Calculated properties

Crystal	Space group	Case	Functional	Remark	Result
bare NiSi(010), in the setting Pnma, whose b is the shortest axis	-	Cl atom (bonded to Ta, and to Ni of the surface; Cl-Ta 2.44 Å, Cl-surface Ni 2.31 Å) of intact adsorbed TaCl5, coverage 0.89 per nm²	r²SCAN ΔSCF on r²SCAN+rVV10 geometries	its lab check passed, but had no case like this; the thin slab distorts; the surface is metastable, as it has a lower form; at best metastable, as a reacted form is lower	EB(Cl 2p3/2) (EF = 0, calibrated to one experimental line) 198.79 eV
RuH(PF₂)₂(PF₃)₂(ads) → Ru(PF₂)₂(PF₃)₂(ads) + H(ads) on the Ru(0001) surface	-	-	RPBE//rev-vdW-DF2	a bond is so stretched that an adsorbate may be little more than its pieces	Ea from the adsorbed reactant 0.06 eV
beta-Si₃N₄	-	C_N–Ge_Si center, charge state +1, at the N site with 3 Si neighbors at 1.73 Å	r2SCAN	such values missed their lab check	initial-state chemical shift of the nitrogen 1s binding energy for one atom 2.9 Å from the centre of the defect, referenced to the perfect lattice 0.49 eV; initial-state chemical shift of the nitrogen 1s binding energy for one atom 3.1 Å from the centre of the defect, referenced to the perfect lattice 0.39 eV; initial-state chemical shift of the nitrogen 1s binding energy for one atom 3.2 Å from the centre of the defect, referenced to the perfect lattice 0.73 eV; initial-state ΔEB(Si 2p), defective minus perfect crystal, for a single atom 3.4 Å from the defect centre (lower signed value of 2 site types there) 0.40 eV; initial-state ΔEB(Si 2p) w.r.t. perfect crystal (one atom at r = 3.4 Å from defect center, higher-valued of 2 site types at this r) 0.95 eV; initial-state chemical shift of the silicon 2p binding energy for one atom 3.5 Å from the centre of the defect, referenced to the perfect lattice 0.95 eV
reaction Sc(Me-amd)3(g) + 3/2 [AlH(CH3)2]2(g) → Al3Sc(s) + 3 CH3CHNCH3(g) + 3/2 C2H4(g) + 3 HCN(g) + 3 H2(g) + 3 CH4(g)	-	Me-amd: N,N'-dimethylacetamidinate	RPBE//rev-vdW-DF2	this method missed its lab check, putting depositions too far uphill	E_elec(products) − E_elec(reactants) 6.61 eV; Gibbs free energy of reaction at 200 °C and 1 bar partial pressure of each gas -1.03 eV; Gibbs free energy of reaction at 300 °C and 1 bar partial pressure of each gas -2.44 eV; Gibbs free energy of reaction at 400 °C and 1 bar partial pressure of each gas -3.84 eV
gas-phase reaction La(vinyl)Cl2 → LaCl2 + vinyl	-	-	a collision-limit estimate on r²SCAN-D4//PBE0-D3(BJ)	not checked against measurements	upper-limit estimate of log10(k∞ / s⁻¹) at T = 200 °C -16.4; upper-limit estimate of log10(k∞ / s⁻¹) at T = 300 °C -10.3; upper-limit estimate of log10(k∞ / s⁻¹) at T = 400 °C -6.0
TaAl₃	I4/mmm	slip on (010) with slip vector [100], slip between atomic layers separated by 1.92 Å	RPBE on r²SCAN geometries	not checked against measurements	unstable stacking energy, atoms relaxed only perpendicular to the fault plane 1947 mJ/m²
H–V pair (neutral atoms, isolated)	-	lowest state found, E(AB) − E(A) − E(B)	scalar-relativistic CCSD(T)	not checked against measurements	pair potential V(r) at r = 0.05 Å 4681.0 eV; pair potential V(r) at r = 0.07 Å 2981.1 eV; pair potential V(r) at r = 0.1 Å 1775.7 eV; pair potential V(r) at r = 0.125 Å 1258.2 eV; pair potential V(r) at r = 0.15 Å 939.8 eV; pair potential V(r) at r = 0.2 Å 578.1 eV
gas-phase dissociative ionization e⁻ + Se(NMe2)(OH) → Se(NMe2) + OH⁺ + 2 e⁻	-	-	B2GP-PLYP-D3(BJ)//ωB97X-D3(BJ)	not checked against measurements	thermodynamic threshold (T = 0 K) 15.45 eV